Simulation summary

LiCo2Si (Fm-3m, #225) was studied in DFT-PBEsol, where its density of electronic states g(E) within roughly 0.2 eV on either side of the Fermi level equals 0.590 states/eV per atom and its ⟨vF⟩ equals 3.785 10⁵ m/s.